Computed values

amorphous InGaZnO_x (In/Ga/Zn molar ratio 2/1/3), In atom (bonded to 6 O; 3.94 Å from the defect) at interstitial H (charge -1; as a hydroxyl; nearest metals Zn at 2.5 Å, Zn at 2.6 Å, Zn at 2.6 Å, Ga at 2.7 Å and In at 2.7 Å) by DFT (r2SCAN) (remark: such values missed their lab check, which had only other elements; a learned potential made the glass; it may ionize in a larger cell; metals trap two of the electrons, and in HSE06 such forms are almost never as stable as charge +1) → ¹¹⁵In quadrupolar coupling constant C_Q -216 MHz, electric-field-gradient (EFG) asymmetry η 0.65
amorphous Al2SiO5, one Kr atom by transition-state theory on PBE0-D3(BJ) on r2SCAN+rVV10 geometries (remark: not checked against measurements; a learned potential made the glass; uncertain by an order of magnitude or more; a real film may be far more permeable; in some cells one of the path's saddles is unconfirmed, so the barrier may be too low) → log10 permeability in mol/(m s Pa) at 25 °C (dilute-gas limit, median of 5 cells) -72.9, log10 permeability in mol/(m s Pa) at 200 °C (dilute-gas limit, median of 5 cells) -51.4, log10 permeability in mol/(m s Pa) at 400 °C (dilute-gas limit, median of 5 cells) -40.4, log10 permeability in mol/(m s Pa) at 900 °C (dilute-gas limit, median of 5 cells) -29.4
polar orthorhombic (Pca21) HfO2 with Y on 9.38% of the cation sites and V on 9.38% of the cation sites, σ = 0, Hf26Y3V3O64 SQS (one configuration), homogeneous P reversal through Pbcm, O anions traversing the metal planes by DFT-PBEsol (remark: the same calculation in r2SCAN+rVV10 missed its lab check; real films switch at far lower fields) → intrinsic coercive field for forward switching, from the steepest slope of the energy path 14.0 MV/cm, intrinsic Ec from the steepest slope of the path (backward) 13.8 MV/cm
the aqueous cleavage of the Si-C bond of SiF3-CH2SiH3 (a cluster model of SiC or SiCO) by F⁻ with NH4⁺, 3 further explicit waters, etchant at 1 mol/L, its parts already together, an alternative to the lowest path found, associative path by ωB97M-V/C-PCM//B3LYP-D4 (remark: this method missed its lab check; rough, as a constrained structure stands in for a saddle) → Gibbs free energy barrier at 25 °C (largest rise from the reactants or any preceding minimum) 141.5 kJ mol⁻¹
platinum dialuminide (PtAl2) (space group Fm-3m), vacancy-assisted Ge migration, Al sublattice, paired with V_Al, rich limits at the elemental references or the onset of spontaneous vacancy formation, other compounds not considered by DFT (r2SCAN) (remark: this method missed its lab check; diffusion in real samples may be far faster) → activation energy for diffusion including vacancy formation in the platinum-rich limit 2.13 eV, activation energy for diffusion including vacancy formation in the aluminum-rich limit 3.58 eV
amorphous oxide of In and Ga in the atomic ratio 1:1, O atom (bonded to 1 In and 2 Ga; 3.66 Å from the defect) at an O vacancy (charge 0; the missing O was bonded to 1 In and 2 Ga; nearest metals In at 1.5 Å, Ga at 1.8 Å, Ga at 2.5 Å, Ga at 3.0 Å and Ga at 3.6 Å) by HSE06 on r2SCAN geometries (remark: such values missed their lab check; a learned potential made the glass) → ¹⁷O C_Q 5.29 MHz
amorphous In-Ga-Zn oxide (In:Ga:Zn = 2:1:1), Ga atom (with a share of the trapped electrons; neighbours O at 1.86, 1.91 and 1.91 Å; nearest metal Ga at 2.41 Å; 1.0 Å from the defect) at an O vacancy with one H 2.2 Å away (charge -1; as H on metal; the missing O was bonded to 1 In and 2 Ga; the metals nearest to the vacant site are Ga at 1.0 Å, Ga at 1.8 Å, In at 2.7 Å, In at 3.0 Å and Zn at 3.4 Å) by DFT (r2SCAN) (remark: not checked against measurements; a learned potential made the glass; metals trap two of the electrons, and in HSE06 such forms are almost never as stable as charge +1; without the cell's charged background, about 0.2 eV higher per unit of positive charge; with the core hole its sign may differ) → initial-state chemical shift of the Ga 1s binding energy from its mean in the defect-free film -0.06 eV, initial-state contribution to the Ga 1s binding energy shift, referenced to the same atom with no defect present 0.23 eV
reaction ZrCpCl3(g) + 7/6 Si3H8(g) → ZrSi2(s) + CpH(g) + 3/2 SiCl2(g) + 25/6 H2(g) by rev-vdW-DF2 (remark: this method missed its lab check, putting depositions too far uphill) → electronic energy of reaction 2.68 eV, ΔG_rxn (200 °C, each gas at 1 bar) 0.07 eV, ΔG_rxn (300 °C, each gas at 1 bar) -0.43 eV, ΔG_rxn (400 °C, each gas at 1 bar) -0.92 eV
α-cristobalite SiO2(101) with 4.9 single silanols per nm², band of the Si-O stretch of O bonded to Hf and Si (mixed with the Hf-O stretch of O bonded to Hf and Si; one mode per cell) at the reacting site after the step O-HfBr3* + H2S → O-HfBr2(SH)* + HBr (earlier: HfBr4 binds at O-H and loses Br as HBr), 1.6 nm² cell by HSE06-D3(BJ) (remark: such values missed their lab check in r2SCAN+rVV10; the product may have lower forms) → band position (harmonic approximation) 1036 cm^-1
BaTiO3 (space group P4mm), (001) surface, tetragonal perovskite structure, 16.5 Å slab, relaxed in the 1×1 cell, cut between atomic planes 1.97 Å apart, with O outermost on one side and Ba on the other by DFT (r2SCAN) (remark: in r2SCAN the structure is unstable, or nearly so, even before it's strained; may depend on the slab's thickness) → E_vac − EF (on the side cut with O outermost) 6.31 eV, E_vac − EF (on the side cut with Ba outermost) 1.48 eV
a single Ru adatom at an A step (with a square microfacet), with Ge in every third site of its edge, of Ru(0001) by transition-state theory on r2SCAN+rVV10 with PBEsol's prefactor (remark: this method missed its lab check on barriers; the program warned about an electronic state; functionals disagree on its spin; the slab's magnetism may be an artefact; the added element's arrangement is assumed; the prefactor is assumed, and may be tenfold off) → step-down rate per path via exchange with a step-edge atom at 25 °C 14000 s⁻¹, step-down rate per path via exchange with a step-edge atom at 100 °C 680000 s⁻¹, step-down rate per path via exchange with a step-edge atom at 250 °C 5.6e+07 s⁻¹, step-down rate per path via exchange with a step-edge atom at 400 °C 6.5e+08 s⁻¹
ZnTe (F-43m) with Cu on 6.25% of the Zn sites (1.1×10²¹ cm⁻³), periodic array of neutral dopants, at the undoped r2SCAN+rVV10 lattice, no spin-orbit coupling by DFT (r2SCAN) (remark: not checked against measurements) → rms hole–impurity matrix element times supercell volume at momentum transfer 0.73 Å⁻¹, 0.23 eV from the band edge 120 eV Å³